Computed values

CsUO3Br (P21/m) by r²SCAN → lowest optical phonon frequency at Γ (imaginary shown as negative) 27.85 cm^-1, mean high-frequency relative permittivity 3.451, directionally averaged long-wavelength refractive index 1.858
In₂Li₂STe₃ (C2, monoclinic) by evGW0@PBEsol → computed band gap Eg 2.5 eV
magnesium metasilicate post-perovskite by WC (remark: doubtful: it includes the strain energy of another functional's geometry) → E_f -2.8 eV atom⁻¹; vs lab value: MgSiO3 (enstatite, Pbca): formation enthalpy = -1550 kJ/mol, or -3.2129 eV/atom (298 K)
C₁₆H₈Br₈GaS₄Se₈ (C2/c, monoclinic), +1% uniaxial strain along [001] by rVV10 → electronic density of states near the Fermi level (within about 0.4 eV) 0.073 states/eV per atom
FeAs (P63/mmc) by rSCAN (remark: not the ground state) → magnetic moment 0.8 μB per atom
K₃Li₂Nb₅O₁₅ (P4/mbm, tetragonal) by PBEsol → mean atomic volume 13 A^3/atom
RbSnTe2 (I4/mcm) by vdW-DF-cx → mean atomic volume 36 A^3/atom
YRu3AlSn (P63/mmc) by LDA (VWN) → electronic density of states near the Fermi level (within about 0.4 eV) 1.139 states/eV per atom
Gd₃In₅O₁₂ (Ia3̄d, cubic) by r²SCAN → hole eff. mass (directional harmonic avg.) 2.285 m_e, modulus of rigidity (Hill average) 56.87 GPa, E_VRH 150.3 GPa, c11 213.9 GPa, c12 104.2 GPa, c44 58.28 GPa
InLuSn₂ (P4/nmm, tetragonal) by PBEsol → E_f -0.4 eV atom⁻¹
MnPb₄Se₂Te₃ (I4mm, tetragonal), +2.4% biaxial strain in the (001) plane by r²SCAN (remark: not the ground state) → mean atomic volume 32 A^3/atom
Pb2HfNbO6 (P4/mmm), P4/mmm order with 33% unlike pairs by r2SCAN+SOC → electronic density of states near the Fermi level (within about 0.4 eV) 0.400 states/eV per atom